{"formula": "B19 MoRh", "sg": "Pmma", "case": "+2.4% uniaxial strain along [010], other dimensions held", "xc": "DFT-HSE06", "near-Fermi-level density of states (DOS, window half-width ≈ 0.2 eV) [states/eV per atom]": 0.623, "mean magnitude of the group velocity on the Fermi surface [10⁵ m/s]": 6.013, "axial stress under uniaxial loading (tensile positive) [GPa]": 12.42}
{"formula": "BeHgZn3S5", "sg": "R3m, #160", "xc": "DFT-r2SCAN", "enthalpy of formation [eV atom⁻¹]": -0.82}
{"formula": "Zr3Pd4BiAs3", "sg": "I222, #23", "xc": "DFT-PBEsol", "electron band mass [m₀]": 0.39}
{"formula": "CsCuCdSe2", "sg": "Cmme, #67", "xc": "DFT-PBEsol", "enthalpy of formation [eV atom⁻¹]": -0.65}
{"formula": "PdAuAg", "sg": "I4mm, #107", "xc": "DFT-PBEsol", "incompressibility [GPa]": 164}
{"formula": "In6N3PAs2", "sg": "P31m, #157", "case": "at 4 GPa", "xc": "DFT-PBEsol", "near-Fermi-level density of states (DOS, window half-width ≈ 0.4 eV) [states/eV per atom]": 0.151}
{"formula": "ScZrCoZn", "sg": "P4mm, #99", "case": "+3% shear strain between [001] and [100]", "xc": "PBEsol+DMFT", "maximum long-time d-shell magnetic moment in the paramagnetic phase [Bohr magnetons]": 0.481, "maximum instantaneous local moment of a d shell [Bohr magnetons]": 1.503, "quasiparticle mass enhancement": 1.380}
{"formula": "CuInTe2", "sg": "Pmn21", "xc": "PBE0-1/3", "remark": "doubtful: it includes the strain energy of another functional's geometry", "relative energy E_rel (reference: I-42d structure) [meV atom⁻¹]": 58.67}
{"formula": "K2TiTeO6", "sg": "Fm-3m, #225", "xc": "r²SCAN+D3(BJ)", "remark": "doubtful", "directional harmonic mean hole mass ⟨1/mh*⟩⁻¹ [m₀]": 1.272}
{"formula": "Rb2YScS4", "sg": "P2/m, #10", "xc": "vdW-DF2", "directional harmonic mean hole mass ⟨1/mh*⟩⁻¹ [m₀]": 0.574, "modulus of rigidity (Hill average) [GPa]": 28.03, "E_VRH [GPa]": 69.56, "maximum zone-centre vibrational frequency of the computational cell [cm^-1]": 278.3, "VRH Poisson's ratio": 0.241, "polycrystalline longitudinal sound velocity [km/s]": 4.993}
{"formula": "AlAs", "sg": "P4_2/mnm, #136", "xc": "DFT-r2SCAN", "calculated VBM–CBM gap [eV]": 1.78, "lab value": "AlAs (zincblende, F-43m): band gap = 2.15 eV (298 K)"}
{"formula": "Si5C2Ge2Sn", "sg": "R3m, #160", "xc": "optB88-vdW", "mean atomic volume [Å³/atom]": 18.3}
{"formula": "La2YTl3Se6", "sg": "C2/m", "xc": "r²SCAN+rVV10+SOC", "remark": "doubtful: it includes the strain energy of another functional's geometry", "enthalpy of formation [eV atom⁻¹]": -1.59}
{"formula": "RaAuSeF", "sg": "P4/nmm", "case": "-1% biaxial strain in the (110) plane", "xc": "DFT-HSE06", "calculated VBM–CBM gap [eV]": 1.07}
{"formula": "Li2BaCaSb2", "sg": "P-3m1, #164", "xc": "DFT-PBEsol", "remark": "doubtful: the gap is so narrow that the bands may be inverted", "directional harmonic mean hole mass ⟨1/mh*⟩⁻¹ [m₀]": 0.154}
{"formula": "MgPtPd2", "sg": "P4/mmm", "xc": "DFT-r2SCAN", "length of lattice vector a [Å]": 3.952, "c [Å]": 3.889, "mass density [g/cm3]": 11.82, "mean nearest-neighbour distance [Å]": 2.772, "shortest bond length from Pt to its first coordination sphere [Å]": 2.772, "distance from Pt to its farthest first-shell neighbor [Å]": 2.794}
{"formula": "NbV2Mn3Al6", "sg": "Imm2", "xc": "LAK", "electron band mass [m₀]": 0.58}
{"formula": "CsNbCl6", "sg": "R-3m", "xc": "WC", "calculated VBM–CBM gap [eV]": 2.12}
{"formula": "SbGaTe3", "sg": "P2_1/m, #11", "xc": "DFT (LDA)", "enthalpy of formation [eV atom⁻¹]": -0.11}
{"formula": "CrSn2", "sg": "I4/mmm, #139", "xc": "DFT-HSE06", "incompressibility [GPa]": 116}
{"formula": "HgCdZn2Te4", "sg": "P-4m2, #115", "xc": "mTASK", "directional harmonic mean hole mass ⟨1/mh*⟩⁻¹ [m₀]": 0.219}
{"formula": "BaAuO4", "sg": "P-1, #2", "xc": "DFT-r2SCAN", "mean atomic volume [Å³/atom]": 15.9}
{"formula": "CaNiF6", "sg": "R-3, #148", "case": "+4.5% uniaxial strain along [1-100]", "xc": "DFT-PBEsol", "remark": "without LO-TO splitting", "maximum zone-center phonon frequency (no LO-TO splitting) [cm^-1]": 625}
{"formula": "Ti3Cu4Ge2", "sg": "P-62m, #189", "xc": "DFT (LDA)", "near-Fermi-level density of states (DOS, window half-width ≈ 0.2 eV) [states/eV per atom]": 0.480}